HSE06 predicts that a K₂CdSbH(100) slab in P2₁/m (14.1 Å slab) has an E_surf of 0.1 J/m². PET-OMat-S (machine-learned potential) predicts that the (010) surface of SrRhZn in Pnma (9.0 Å film) has an E_surf of 0.7 J/m². HSE06 predicts that a Sc₂ZnAl₃(101̄0) slab in P6₃/mmc (4.6 Å slab) (remark: doubtful: it includes the strain energy of another functional's geometry) has an E_surf of 1.4 J/m². r2SCAN predicts that a Cd₄SnS₃Te₂(112̄0) slab in R3m (4.1 Å slab) (remark: doubtful: the cells may differ in a second way, such as a distortion that only some of them made, so their differences needn't come from the stated change) has an E_surf of 0.1 J/m².